DFT results

amorphous SiO₂ with 4.1 OH/nm², TiBr4 adsorbed, 1.45 nm² periodic slab model
functional: r2SCAN+rVV10
remark: one patch of a glass that a learned potential made; the reference surface relaxed to a lower form; the slab has a lower form
change in the surface-normal dipole moment per cell on adsorption, positive if its positive end is on the vacuum side: -0.38 e Å
adsorption-energy ZPE correction: 0.01 eV
harmonic ΔS of adsorption at 250 °C and 1 bar: -183 J/(mol K)

clean TiN(100), 1-octanethiol adsorbed, 1.78 nm² periodic slab model
functional: r2SCAN+rVV10
change in the surface-normal dipole moment per cell on adsorption, positive if its positive end is on the vacuum side: 0.41 e Å
ΔΦ: -0.42 eV
adsorption-energy ZPE correction: 0.00 eV
harmonic ΔS of adsorption at 250 °C and 1 bar: -219 J/(mol K)

clean Ru(0001) surface, bis(cyclopentadienyl)ruthenium adsorbed, 1.01 nm² periodic slab model
functional: r2SCAN+rVV10
remark: crowded by its periodic images; the adsorbed molecule has a nearly broken bond
change in the surface-normal dipole moment per cell on adsorption, positive if its positive end is on the vacuum side: 0.83 e Å
ΔΦ: -1.53 eV
adsorption-energy ZPE correction: -0.13 eV
harmonic ΔS of adsorption at 250 °C and 1 bar: -167 J/(mol K)

clean Cu(111) surface, H2O adsorbed on a full inhibitor layer of acetylacetone (enol) (bound by Hacac → C5H7O2* + ½ H2; 2.7 per nm²), 1.48 nm² periodic slab model
functional: r2SCAN+rVV10
remark: includes a rearrangement of the surface
change in the surface-normal dipole moment per cell on adsorption, positive if its positive end is on the vacuum side: -0.04 e Å
ΔΦ: 0.04 eV
adsorption-energy ZPE correction: 0.12 eV
harmonic ΔS of adsorption at 250 °C and 1 bar: -162 J/(mol K)

β-Si3N4(0001) with 6.0 OH and 6.0 NH per nm², carrying the product of O-H* + MoF6 → O-MoF5* + HF, H2 adsorbed, 1.50 nm² periodic slab model
functional: r2SCAN+rVV10
remark: the slab has a lower form
change in the surface-normal dipole moment per cell on adsorption, positive if its positive end is on the vacuum side: 0.07 e Å
adsorption-energy ZPE correction: 0.05 eV
harmonic ΔS of adsorption at 250 °C and 1 bar: -70 J/(mol K)

amorphous HfO₂ with 6.7 OH/nm², (benzene)(1,3-cyclohexadiene)ruthenium adsorbed, 1.19 nm² periodic slab model
functional: r2SCAN+rVV10
remark: one patch of a glass that a learned potential made
change in the surface-normal dipole moment per cell on adsorption, positive if its positive end is on the vacuum side: 0.05 e Å
adsorption-energy ZPE correction: 0.02 eV
harmonic ΔS of adsorption at 250 °C and 1 bar: -187 J/(mol K)